With r²SCAN, we obtain for sulfur at the Σ5 (001) twist grain boundary in face-centered cubic iridium (ground-state solute position, one solute per 0.74 nm² of boundary) a d_min(S-Ir) at the S solute of 2.23 Å, a Bader partial charge of the S impurity atom of -0.25 e and a Voronoi polyhedral volume of the S solute atom of 15.2 Å³.